First-principles data

Crystal; Symmetry; Case; Theory; Remark; E_f [eV]
SrRhGe3 (strontium rhodium germanide); I4mm, tetragonal; neutral strontium vacancy, 25-atom supercell, referenced to the pure elements; LDA; doubtful: it includes the strain energy of another functional's geometry; 4.38
SrCa3Pd4; P4/mmm; neutral Sr vacancy, 32-atom cell, from the pure elements; PET-MAD-S 1.6 (machine-learned potential); -; 2.49
Si4C3Ge; Amm2, orthorhombic; neutral germanium vacancy, 32-atom supercell, referenced to the pure elements; vdW-DF-cx; doubtful: it includes the strain energy of another functional's geometry; -0.79
NiAu2Zn; P4/mmm; neutral Au-on-Zn antisite, 32-atom cell, from the pure elements; PBEsol; -; 1.10
FeCu4S4 (iron copper sulfide); I-42m, tetragonal; neutral antisite copper on the sulfur sublattice, 36-atom supercell, referenced to the pure elements; PBEsol; -; 3.12
YPdTl; P31m; neutral Pd vacancy (next to 3 Tl and 6 Y), 27-atom cell, from the pure elements; PBEsol; -; 1.85
intermetallic TiPdIn; P6_3/mmc, hexagonal; neutral antisite indium on the titanium sublattice, 36-atom supercell, referenced to the pure elements; r²SCAN+SOC; doubtful: it includes the strain energy of another functional's geometry; 0.82
Si6C; R3m, rhombohedral; neutral interstitial silicon, 42-site supercell, μ_Si at the Si-rich limit; r²SCAN; -; 0.61
InGa2Al3As6 (indium gallium aluminum arsenide); Pmm2, orthorhombic; neutral antisite indium on the arsenic sublattice (next to 4 Al), 24-atom supercell, referenced to the pure elements; PBEsol; doubtful; 3.17
intermetallic CrAl; Pnma, orthorhombic; neutral chromium vacancy (next to 10 Al and 4 Cr), 32-site supercell, μ_Al at the Al-rich limit; r²SCAN; doubtful: it includes the strain energy of another functional's geometry; -2.23
intermetallic Zr5TaZn4; P4/mmm, tetragonal; neutral antisite tantalum on the zinc sublattice (next to 6 Zn and 8 Zr), 40-atom supercell, referenced to the pure elements; PBEsol; -; 0.75
Sr2YRh4Sb3 (strontium yttrium rhodium antimonide); P-4m2, tetragonal; neutral antimony vacancy (5-fold site), 30-atom supercell, referenced to the pure elements; PBEsol; -; 3.83
LaIrSb (lanthanum iridium antimonide); P31m, trigonal; neutral iridium vacancy (next to 6 La and 3 Sb), 27-atom supercell, referenced to the pure elements; BLYP; doubtful: it includes the strain energy of another functional's geometry; 0.55
RbCd4P2As; R-3m, rhombohedral; neutral rubidium vacancy, 32-atom supercell, referenced to the pure elements; HSE06; doubtful: it includes the strain energy of another functional's geometry; 2.23
magnesium germanide; P31m, trigonal; neutral germanium vacancy (site 2 of 2), 27-site supercell, μ_Ge at the Ge-rich limit; WC; doubtful: it includes the strain energy of another functional's geometry; 1.65
MgZn3Si2O8; C2, monoclinic; neutral oxygen vacancy (site 1 of 4), 28-atom supercell, referenced to the pure elements; SCAN+rVV10; doubtful: it includes the strain energy of another functional's geometry; 5.98